Calculated properties

finite-field PBEsol gives those unreacted O-H bonds that were held in place (1 per cell) around the step O-H* + O-Hf(OH)3* → (O)2Hf(OH)2* + H2O (earlier: HfCl4 binds at O-H and loses Cl as HCl, then H2O replaces the grafted group's Cl with OH, releasing HCl (three times)) on amorphous SiO$_2$ slab bearing 4.1 OH per square nanometer of surface (1.5 nm² cell) (remark: not checked against measurements; one small patch, and a learned potential made the glass; the product may have lower forms; each bond is taken as a local mode) a summed infrared intensity of their stretches (after the step, field normal to the surface) of 0.0 km/mol.
finite-field PBEsol gives those unreacted O-H bonds that were held in place (3 per cell) around the step O-H* + Si2Cl6 → O-Si(SiCl3)Cl2* + HCl (SiCl3 = trichlorosilyl) on hydroxylated monoclinic HfO$_2$($\bar{1}$11) slab carrying 2.3 bridging and 2.3 terminal OH groups per square nanometer (1.3 nm² cell) (remark: not checked against measurements; the product may have lower forms; each bond is taken as a local mode) a summed infrared intensity of their stretches (after the step, field normal to the surface) of 48 km/mol.